Li2PdO2 (Immm) | DFT-r2SCAN | ε(0) 10.5
Tl3Ga9O2S13 (P-6) | DFT-r2SCAN (remark: without LO-TO splitting) | highest phonon wavenumber at q = 0 (without LO–TO splitting) 611 cm⁻¹
perovskite yttrium chromite | r2SCAN+U and HSE06 | frequency ω of the strongest infrared-active mode 466 cm⁻¹ | integrated IR intensity (strongest peak) 661 km/mol | combined IR intensity of all vibrational modes 4579 km/mol | highest infrared-active longitudinal optical mode frequency 730 cm⁻¹
Rb2Zn(H2P2O7)2·2H2O (P-1) | DFT-r2SCAN | electron polaron coupling constant α 3.35 | electron polaron binding energy 184 meV | electron polaron mass 1.0 mₑ | effective LO phonon energy ħω_LO 52 meV
full-Heusler Ni2NbSn | DFT-r2SCAN (remark: has imaginary modes; without LO-TO splitting) | highest phonon wavenumber at q = 0 (without LO–TO splitting) 188 cm⁻¹
BaZn2Si2O7 (Cmcm) | DFT-r2SCAN | electron polaron coupling constant α 2.85 | electron polaron binding energy 136 meV | electron polaron mass 0.76 mₑ | αh 7.79 | effective LO phonon energy ħω_LO 46 meV
AuAl5S8 (F-43m) | DFT-HSE06 | high-frequency dielectric constant 6.25 | optical index n 2.50 | birefringence magnitude 0.000 | reflectivity below the band gap 0.184 | electronic polarizability αe 39.1 Å³ per formula unit
HgCd2Se2S (Cmc21), electrons | HSE06 + spin-orbit coupling | Seebeck coefficient S at T = 300 K and doping concentration 1e+18 cm⁻³ -207 uV/K | Seebeck coefficient S at T = 300 K and doping concentration 1e+19 cm⁻³ -68 uV/K
Nd3BeCrS7 (P63) | DFT-r2SCAN | vibrational Helmholtz energy A_vib at 50 K 41 meV per atom | vibrational Helmholtz energy A_vib at 100 K 38 meV per atom | vibrational Helmholtz energy A_vib at 200 K 23 meV per atom | vibrational Helmholtz energy A_vib at 298 K -1 meV per atom | vibrational Helmholtz energy A_vib at 600 K -118 meV per atom | vibrational Helmholtz energy A_vib at 1000 K -332 meV per atom
Zr2Ni2InBi (I-42d), holes | HSE06 + spin-orbit coupling | Seebeck coefficient S at T = 600 K and doping concentration 1e+18 cm⁻³ 20 uV/K | Seebeck coefficient S at T = 600 K and doping concentration 1e+19 cm⁻³ 457 uV/K | Seebeck coefficient S at T = 600 K and doping concentration 1e+20 cm⁻³ 301 uV/K | Seebeck coefficient S at T = 600 K and doping concentration 1e+21 cm⁻³ 123 uV/K
phenacite-type lithium molybdate, holes | r2SCAN + spin-orbit coupling (remark: The holes are so heavy that they may hop rather than move in bands, which the calculation assumes) | Seebeck coefficient S at T = 900 K and doping concentration 1e+18 cm⁻³ 834 uV/K | Seebeck coefficient S at T = 900 K and doping concentration 1e+19 cm⁻³ 635 uV/K | Seebeck coefficient S at T = 900 K and doping concentration 1e+20 cm⁻³ 437 uV/K | Seebeck coefficient S at T = 900 K and doping concentration 1e+21 cm⁻³ 238 uV/K
cesium neodymium tetraphosphate (P21) | DFT-r2SCAN | vibrational Helmholtz energy A_vib at 50 K 92 meV per atom | vibrational Helmholtz energy A_vib at 100 K 90 meV per atom | vibrational Helmholtz energy A_vib at 200 K 79 meV per atom | vibrational Helmholtz energy A_vib at 298 K 63 meV per atom | vibrational Helmholtz energy A_vib at 600 K -20 meV per atom | vibrational Helmholtz energy A_vib at 1000 K -180 meV per atom
SrCo(PO4)2 (C2/m) | r2SCAN+U | magnetization M 0.00 μB per atom
B2 IrAl (Pm-3m) | HSE06 + spin-orbit coupling | S (undoped, τ ∝ 1/DOS, 300 K) 7 uV/K | S (undoped, τ ∝ 1/DOS, 600 K) 22 uV/K | S (undoped, τ ∝ 1/DOS, 900 K) 45 uV/K
PbAlIO6 (P312), T = 600 K | DFT-r2SCAN | median phonon MFP for thermal transport 5.2 nm | median group speed of heat-conducting phonon modes 2.3 km s⁻¹ | κ-weighted median phonon relaxation time 2.9 ps
CsZn4(BO3)3 (P2/c) | DFT-r2SCAN | cv at 298 K 0.502 J/(g K)
LaAlH6 (R-3m), holes | HSE06 + spin-orbit coupling | Seebeck coefficient S at T = 600 K and doping concentration 1e+18 cm⁻³ 686 uV/K | Seebeck coefficient S at T = 600 K and doping concentration 1e+19 cm⁻³ 488 uV/K | Seebeck coefficient S at T = 600 K and doping concentration 1e+20 cm⁻³ 293 uV/K | Seebeck coefficient S at T = 600 K and doping concentration 1e+21 cm⁻³ 124 uV/K
Ca3GeSe4 (Pmm2), at 300 K | r2SCAN+rVV10 | lattice thermal conductivity κL 2.6 W/(m·K) | phonon thermal conductivity of the isotopically pure crystal 2.7 W/(m·K) | phonon thermal conductivity for a grain size of 100 nm 2.2 W/(m·K) | lattice contribution to the thermal diffusivity 1.7 mm²/s | heat capacity at constant volume (Cv) 1.57 MJ/(m³ K) | heat-capacity-weighted anharmonic linewidth-to-frequency ratio in percent 6.9
CaLa2Se4 (P2/m), at 600 K | r2SCAN+rVV10 | median phonon MFP for thermal transport 11 nm | median group speed of heat-conducting phonon modes 1.8 km s⁻¹ | κ-weighted median phonon relaxation time 6.1 ps
BaSr3Ge2 (Pmc21) | r2SCAN + spin-orbit coupling (remark: The undoped crystal's own electrons and holes change the coefficient by 10 μV/K or more up to 10¹⁸ per cm³ at 600 K and up to 10¹⁹ at 900 K, and the second set's often at heavier doping and lower temperature too. Those values, of which some even have their sign reversed, hang on the gap, and on giving electrons and holes the same relaxation time. r2SCAN usually makes a gap too narrow. HSE06 gives these bands a gap of 0.54 eV) | c-axis electrical conductivity per relaxation time σ/τ of the undoped material at 300 K 0.00051 ×10¹⁸ per Ω m s | c-axis electrical conductivity per relaxation time σ/τ of the undoped material at 600 K 0.052 ×10¹⁸ per Ω m s | c-axis electrical conductivity per relaxation time σ/τ of the undoped material at 900 K 0.33 ×10¹⁸ per Ω m s
γ-yttrium disilicate | DFT-r2SCAN | percent change in lattice parameter a per 1% change in volume 0.41 | axial strain εb (%) at a volume strain of 1% 0.22 | Δc/c (%) per 1% ΔV/V 0.38
Ag4MnSb2S6 (P21/c) | DFT-r2SCAN | high-frequency edge of the phonon DOS 344 cm⁻¹ | average phonon frequency ⟨ω⟩ 155 cm⁻¹ | Debye temperature from the mean phonon frequency 297 K | maximum phonon gap width Δω_max 14 cm⁻¹ | vibrational energy at 0 K 28.8 meV per atom | cv at 298 K 0.330 J/(g K)
strontium pyrotantalate (Fd-3m), electrons | HSE06 + spin-orbit coupling | Seebeck coefficient S at T = 900 K and doping concentration 1e+18 cm⁻³ -728 uV/K | Seebeck coefficient S at T = 900 K and doping concentration 1e+19 cm⁻³ -530 uV/K | Seebeck coefficient S at T = 900 K and doping concentration 1e+20 cm⁻³ -334 uV/K | Seebeck coefficient S at T = 900 K and doping concentration 1e+21 cm⁻³ -153 uV/K
BaMnBiF (P4/nmm), T = 300 K | r2SCAN+rVV10 | cubic anharmonic force as a percentage of the harmonic force at classical thermal displacements 22 | Γ_4ph as a percentage of Γ_total for heat-carrying phonons 8 | percent of lattice heat conduction due to interband phonon tunneling 2
Bi2CoPdO6 (P21/c) | r2SCAN+U (remark: without LO-TO splitting) | highest phonon wavenumber at q = 0 (without LO–TO splitting) 559 cm⁻¹
CuNiF6 (R-3) | r2SCAN+U | one-dimensional rms displacement of Cu atoms at 298 K 0.070 Å | one-dimensional rms displacement of Ni atoms at 298 K 0.070 Å | one-dimensional rms displacement of F atoms at 298 K 0.099 Å
Br-sodalite Na4Al3Si3O12Br | DFT-r2SCAN | enthalpy of formation -2.90 eV/atom
In3AsSe3 (Cm) | r2SCAN+rVV10 and r2SCAN | stiffness matrix element C46 4.5 GPa
SrCo2Al9 (P6/mmm) | DFT-r2SCAN | rms displacement of Sr along c at 298 K 0.089 Å | √⟨u_⊥c²⟩ of Sr at 298 K 0.133 Å | rms displacement of Co along c at 298 K 0.062 Å | √⟨u_⊥c²⟩ of Co at 298 K 0.062 Å | rms displacement of Al along c at 298 K 0.079 Å | √⟨u_⊥c²⟩ of Al at 298 K 0.083 Å
orthorhombic bismuth metasilicate (Cmc21) | DFT-r2SCAN (remark: signs depend on the cell's orientation) | piezoelectric constant e15 -0.25 C/m2 | piezoelectric constant e24 2.12 C/m2 | piezoelectric constant e31 2.41 C/m2 | piezoelectric constant e32 2.92 C/m2 | piezoelectric constant e33 3.76 C/m2
SrCaMgSi2O7 (P21) | DFT-r2SCAN | stiffness matrix element C44 60.4 GPa | stiffness matrix element C55 40.9 GPa | stiffness matrix element C66 32.9 GPa | stiffness matrix element C15 4.2 GPa | stiffness matrix element C25 2.0 GPa | stiffness matrix element C35 -0.3 GPa
CaAl2O(BO3)2 (R-3c), electrons | HSE06 + spin-orbit coupling | Seebeck coefficient S at T = 600 K and doping concentration 1e+18 cm⁻³ -503 uV/K | Seebeck coefficient S at T = 600 K and doping concentration 1e+19 cm⁻³ -307 uV/K | Seebeck coefficient S at T = 600 K and doping concentration 1e+20 cm⁻³ -128 uV/K